Calculated properties

InGaZnO4:Hf (R3m) at a doping concentration of 4.9×10²⁰ cm⁻³ (4% of In replaced), Ga and Zn in different layers, q = 0 dopant with periodic images, r2SCAN lattice of the undoped host, site point group 3m, no SOC by r²SCAN (remark: not checked against measurements; another form is close in energy, and other methods may prefer it) -> dopant scattering potential for electrons (rms matrix element times cell volume, between states 0.50 Å⁻¹ apart and 0.80 eV from the band edge) 17 eV Å³
S-doped ZnO (P63mc, 1.39% of O sites substituted, 5.9×10²⁰ cm⁻³), neutral dopants on a regular lattice, r2SCAN cell of the dopant-free crystal, SOC off by TASK on r2SCAN geometries (remark: not checked against measurements) -> dopant scattering potential for electrons (rms matrix element times cell volume, between states 0.40 Å⁻¹ apart and 0.54 eV from the band edge) 57 eV Å³
BP (F-43m) with S on 1.56% of the P sites (6.7×10²⁰ cm⁻³), periodic array of neutral dopants, at the undoped r2SCAN lattice, no spin-orbit coupling by r²SCAN (remark: not checked against measurements) -> dopant scattering potential for electrons (rms matrix element times cell volume, between states 0.69 Å⁻¹ apart and 0.04 eV from the band edge) 8 eV Å³